potassium copper titanium nitride (KCuTiN2) in P-4m2 | DFT (LDA) | reciprocal of the direction-averaged inverse hole effective mass 1.410 mₑ
InGaSe2 in P3m1 | rev-vdW-DF2 | E_f -0.5 eV per atom